DFT results

amorphous In-Ga oxide (In:Ga = 1:2), Ga atom (with a share of the trapped electrons; neighbours O at 1.84, 1.90 and 1.93 Å; nearest metal Ga at 2.64 Å; 1.62 Å from the defect) at an O vacancy (charge 0; the missing O was bonded to 1 In and 3 Ga; nearest metals Ga at 1.6 Å, Ga at 1.7 Å, Ga at 2.3 Å, In at 2.7 Å and Ga at 3.2 Å) by r²SCAN ΔSCF (remark: not checked against measurements; a learned potential made the glass) -> core-level Ga 2p binding-energy shift (relative to its element's mean in the defect-free film) -0.77 eV
germanium (100)-(2×1) surface with one SH group and one hydrogen atom per dimer and the groups lined up on one side of the row, band of the bend of SH bonded to Ge and Hf (the higher in wavenumber of 2 such; one mode per cell) at the reacting site after the step S-H* + HfCl4 → S-HfCl3* + HCl, slab model with a cell area of 1.3 nm² by rev-vdW-DF2 (remark: the product may have lower forms) -> harmonic wavenumber 671 cm-1
zinc-blende SiGe in F-43m, vanadium in an interstitial position, an ordered alloy, charge +1, spin 2, about Td symmetry, nucleus: V with 4 Si at 2.51 Å and 6 Ge at 2.80 to 2.82 Å, part of the defect and with the most spin by PBEsol on HSE06 geometries (remark: transition-metal guests' couplings missed their lab check; the ground state is unsure; not a gapped ground state in this method; the orbital term is left out, and may be large) -> isotropic ⁵¹V hyperfine coupling a -43.6 MHz, axial ⁵¹V hyperfine coupling b (A∥ = a + 2b) 0.00 MHz
Ga-Zn-O in the amorphous phase (Ga:Zn at. ratio 1:5), Zn atom (bonded to 4 O at 1.87 to 2.13 Å), pristine, quenched model 7 by DFT (r2SCAN) (remark: such values missed their lab check; a learned potential made the glass) -> quadrupole coupling C_Q of ⁶⁷Zn 25.2 MHz, field-gradient asymmetry η 0.42
hydroxylated (001) face of monoclinic-phase HfO2 with bridge-bonded OH at an areal density of 7.6 nm⁻², band of the antisymmetric Mo-O stretch of O bonded to two Hf and Mo (mixed with the skeletal bend at Hf bonded to seven O; skeletal bend at Mo bonded to five O; the higher in wavenumber of 2 such; one mode per cell) at the reacting site after the step O-H* + O-MoO2Cl* → (O)2MoO2* + HCl (earlier: MoO2Cl2 binds at O-H and loses Cl as HCl), slab model with a cell area of 1.1 nm² by DFT (PBEsol) (remark: not checked against measurements; the product may have lower forms; less sure, as it couples to atoms that were held; rough, from few k-points) -> infrared intensity (per cell, summed over both in-plane directions) 690 km/mol
Al2O3 on the As-terminated In0.5Ga0.5As(001) surface, As atom (bonded to 1 O at 2.00 Å, 1 Ga at 2.51 Å and 1 In at 2.70 Å; bonded to the added O; 1.1 Å into the In0.5Ga0.5As from the interface) at an As dangling bond (backed by one Al, one Ga and one In) with added OH (charge 0; 0.6 Å into the In0.5Ga0.5As from the interface) in a stack by r²SCAN ΔSCF on HSE06 geometries (remark: atoms' shifts narrowly missed their lab check; one small model of the interface; the alloy is an ordered stand-in) -> core-level As 3d binding-energy shift (relative to the mean line inside the In0.5Ga0.5As without the defect) 1.03 eV
monolayer MoS2, after replacing 1.4 S per nm² by F, 1.40 nm² cell by RPBE//r²SCAN+rVV10 -> shift of the vacuum level from the unmodified surface (against the potential deep in the slab) 0.04 eV
gas-phase dissociative electron attachment e⁻ + AlCl2(iPr-amd) → AlCl2⁻ + iPr-amd, iPr-amd: N,N'-diisopropylacetamidinato by PBE0-D3(BJ)//ωB97X-D3(BJ) (remark: not checked against measurements) -> thermochemical threshold energy at 0 K 3.07 eV
CH3OH* → CH2OH* + H* on Ru(10-15) precovered with 2.2 tmm nm⁻², 1.35 nm² cell, tmm: trimethylenemethane by optB88-vdW//rev-vdW-DF2 (remark: the same calculation in rev-vdW-DF2 missed its lab check on clean surfaces' barriers; the layer has a lower arrangement that the search missed; the barrier may be far too high, as the path may not begin at the reactant's lowest pose; counts from the reactant's rearranged layer; the top may be too high, as its layer is in a higher form than the reactant's; the search may have missed a lower arrangement of the layer; any barrier to entering the layer is left out) -> energy of the transition state relative to the gas-phase reactant -0.14 eV
aqueous reaction SnF3-OSi(OH)3 + HCl (Sn–O cleavage, Sn silicate cluster model), route starting with metal binding of the new group, in 1 M pre-associated etchant with 3 extra explicit solvent waters by PBE0-D3(BJ)/SMD//B3LYP-D4 (remark: this method missed its lab check; the metal has fewer neighbors than in many solids, so may react far more easily than its film; the metal may hold too few waters; ωB97M-V's barriers on metals are below measured ones; forms with a further bridge, which can be much lower, were left out) -> Gibbs energy barrier at 25 °C (largest rise from the reactants or any minimum reached first) 53.9 kJ/mol, log10 of the Eyring rate per bond in s⁻¹ (25 °C, 1 mol/L of preassociated etchant) 3.3
Ga-Zn-O in the amorphous phase (Ga:Zn at. ratio 1:1), Ga atom (bonded to 5 O; 2.59 Å from the defect) at interstitial H (charge -1; as a hydroxyl; nearest metals Ga at 2.5 Å, Ga at 2.6 Å, Zn at 2.6 Å, Zn at 2.9 Å and Zn at 3.4 Å) by DFT (r2SCAN) (remark: such values missed their lab check; a learned potential made the glass; metals trap two of the electrons; includes a lasting rearrangement of the glass) -> quadrupole coupling C_Q of ⁷¹Ga -5.1 MHz, field-gradient asymmetry η 0.74
aqueous SiF3-N(CH3)SiH3 + HF + H3O⁺ reaction (Si–N cleavage, SiCN cluster model), associative reaction path, 1 M etchant as a preformed complex, 3 added explicit waters by r²SCAN-D4/SMD//B3LYP-D4 (remark: this method missed its lab check; in ωB97M-V/SMD it lies below a neighboring minimum, so is no barrier from that side) -> Gibbs energy of the second transition state relative to the separated reactants (H transfer, 25 °C) 20.4 kJ/mol
elementary reaction SiH3Cl* → SiH2Cl* + H* on Si-terminated WSi2(112) (tetragonal phase) at a preadsorbed Si coverage of 14.5 nm⁻², periodic surface cell of 1.24 square nanometres by harmonic transition-state theory on RPBE//rev-vdW-DF2 (remark: the surface itself rearranges; the layer rearranges into a lower form than its reference; the search may have missed a lower arrangement of the layer) -> log10 of the reaction probability per collision from the gas (300 °C) -7.0
bilayer of WSiGeN4 (N-Si-N-W-N-Ge-N from the bottom) on MoSi2N4 in AbBcBbA BaAcAaB stacking, registry given bottom first, anions in caps, strained to a shared lattice constant a by HSE06 on r²SCAN+rVV10 geometries (remark: not checked against measurements) -> valence band maximum relative to the vacuum above (at Γ) -5.993 eV, share of the valence band maximum on layer 1 from the bottom 2 %, share of the valence band maximum on layer 2 from the bottom 98 %, conduction band minimum relative to the vacuum above (at K) -4.184 eV, share of the conduction band minimum on layer 1 from the bottom 100 %, share of the conduction band minimum on layer 2 from the bottom 0.00 %
tetragonal TiSrO3, cobalt on the titanium site (Co_Ti), charge -1, spin 2, about C1 symmetry, nucleus: Co with 6 O at 1.85 to 2.03 Å, part of the defect and with the most spin by hybrid DFT (HSE06) (remark: the ground state is unsure; some of the distortion may be the host's own) -> net spin on the atom (in its Voronoi cell) 3.190 electrons, net s spin on the atom (in its PAW sphere) 0.001 electrons, net p spin on the atom (in its PAW sphere) 0.007 electrons, net d spin on the atom (in its PAW sphere) 3.155 electrons
amorphous LaAlO3, one He atom, at one cell's bottleneck, in a ring of 1 Al, 3 La and 4 O atoms, centred 1.21 Å from the nearest atom of the undisturbed glass, closest contact He to O 2.15 Å by r²SCAN+rVV10 (remark: a learned potential made the glass; bonds of the glass change; the top is approximate, as no saddle converged) -> length of the hop over the barrier 4.7 Å, largest net move of an atom of the glass in the hop over the barrier 0.9 Å, barrier of that single hop from its shallower side (at coarser settings) 0.51 eV, barrier of that single hop from its deeper side (at coarser settings) 1.04 eV
Si(OH)3-Si(SiH3)2GeH3/HF2⁻ etch reaction (SiGe cluster model, Si-Si bond breaking, aqueous), microsolvated by 3 extra waters, 1 mol/L etchant, associative route by PBE0-D3(BJ)/SMD//B3LYP-D4 (remark: this method missed its lab check; the change with temperature is unreliable) -> log10 of the Eyring rate per bond in s⁻¹ (80 °C, 1 mol/L of etchant) 4.7
GeH2(SiH3)-OH (SiGe cluster model) + H2O at TS1 of aqueous Ge-O bond cleavage, 3 further explicit waters, in pure water, associative path; at this point: Ge-O forms and 2 H transfers by ωB97M-V/SMD//B3LYP-D4 -> Ge-O Wiberg bond order (bond to the leaving group) 0.39, intrinsic atomic orbital charge on the central Ge 0.61 e, intrinsic atomic orbital charge on the leaving O -0.72 e, Ge-O Wiberg bond order (forming bond) 0.29
monoclinic ZrO2 in P2_1/c, titanium–vacancy complex (Ti_Zr–V_O), charge 0, spin 1, on the O site with 3 Zr at a mean 2.09 Å, about C1 symmetry, nucleus: Zr with 6 O at 2.03 to 2.26 Å, 3.39 Å from the atom with the most spin by r²SCAN on HSE06 geometries -> net spin on the atom (in its Voronoi cell) 0.190 electrons
Ga-Zn-O in the amorphous phase (Ga:Zn at. ratio 5:1), O atom (bonded to 2 Ga and 1 Zn at 1.80 to 2.13 Å), pristine, quenched model 4 by DFT (r2SCAN) (remark: such values missed their lab check; a learned potential made the glass) -> quadrupole coupling C_Q of ¹⁷O 5.80 MHz, field-gradient asymmetry η 0.89
B segregant at the Al-terminated Cu(111)/α-Al2O3(0001) coincidence interface, solute at an Cu site, 1.7 Å from the interface plane, 0.72 nm² of interface per solute atom, matching 13:4 surface unit cells, rotated 13.9°, Al2O3 at -4.2% and -4.2% strain by DFT (r2SCAN) (remark: not checked against measurements; an idealized interface, with no sites tried inside the Al2O3; the cell's two interfaces act on each other across the thin layer; a lower, rearranged form isn't counted) -> segregation energy from an interstitial site in bulk Cu (negative if bound) -0.92 eV
reaction TiF4* + Si* → TiF3* + SiF* on Si/Ti-terminated C54-TiSi2(131) (axes a < b < c) by r²SCAN+rVV10//rev-vdW-DF2 (remark: this method puts whole depositions too far uphill) -> reaction energy (each species adsorbed separately) -0.05 eV
Hf0.5Zr0.5O2 (Pca2₁) doped with Ce at 12.5% of the cation sublattice, Hf14Zr14Ce4O64 SQS supercell, one configuration, matched to the polar phase's (001) plane at 0% biaxial strain, own lowest-energy orientation by HSE06 on r²SCAN+rVV10 geometries (remark: not checked against measurements) -> computed band gap (counting any defect levels) 3.9 eV
amorphous InGaZnO4 cooled from the melt at 3 K/ps, O atom (bonded to 1 In and 2 Ga; 2.62 Å from the defect) at an O vacancy with one H 2.9 Å away (charge -1; as H on metal; the missing O was bonded to 3 In; the metals nearest to the vacant site are In at 1.9 Å, In at 1.9 Å, In at 2.0 Å, Zn at 2.9 Å and Ga at 3.5 Å) by DFT (r2SCAN) (remark: such values missed their lab check; a learned potential made the glass; metals trap two of the electrons, and in HSE06 such forms are almost never as stable as charge +1; includes a lasting rearrangement of the glass) -> quadrupole coupling C_Q of ¹⁷O 5.29 MHz, field-gradient asymmetry η 0.72